Q: What does r2SCAN+rVV10 give for Hg₂BaTe₃ (P-62m, No. 189)?
A: The calculated minimum direct band gap is 1.00 eV.